Simulation summary

According to r²SCAN, a neutral vacant tin site (7-fold site) in SrAu<sub>3</sub>Sn<sub>2</sub> in P-1, No. 2 (supercell size: 24 atoms, reference: pure elements) has a formation energy of 0.9 eV. At the PBEsol level, neutral rhodium on the palladium site in RhPdCu<sub>6</sub> in P4/mmm, No. 123 (calculated in a cell of 32 atoms) shows a density of states within about 0.4 eV of the Fermi level of 0.750 states/eV per atom. At the r²SCAN level, a neutral vacant gallium site (site 1 of 2) in In<sub>4</sub>Ga<sub>2</sub>AlAs<sub>7</sub> in Cm, No. 8 (calculated in a cell of 42 atoms) shows a computed gap between filled and empty levels of 0.000 eV. At the r²SCAN level, Pt6Cu3NiAl6 in I4mm shows a density of 11.64 g/cm³, a mean distance to the nearest neighbour of 2.522 Å, a lattice constant a of 5.549 Å, a lattice constant c of 14.66 Å, a mean distance from Cu to its 12 nearest neighbours of 2.729 Å and a mean distance from Ni to its 12 nearest neighbours of 2.714 Å.